At the r²SCAN level, gallia (C2/m) (β-gallia structure, lattice parameters b < c < a, monoclinic angle 104°, compressed in the [001] direction with transverse and shear stresses relaxed) shows a dilatation ΔV/V_0 at an applied compressive strain of 0.8% of -0.3 %, a dilatation ΔV/V_0 at an applied compressive strain of 2% of -0.7 %, a dilatation ΔV/V_0 at an applied compressive strain of 4% of -1.6 %, a dilatation ΔV/V_0 at an applied compressive strain of 6% of -2.6 %, a dilatation ΔV/V_0 at an applied compressive strain of 8% of -3.6 % and a dilatation ΔV/V_0 at an applied compressive strain of 10% of -4.7 %. According to r²SCAN, a periodically ordered alloy containing 1 Mo_Ti per 8 Ti lattice sites in titanium mononitride (Fm3̄m) (neutral Ti7MoN8 cell of symmetry Fm-3m, in tension along [100], other stresses relaxed) has a relative change in volume ΔV/V_0 under 15% tensile strain of 10.1 % and a relative change in volume ΔV/V_0 under 17.5% tensile strain of 11.7 %.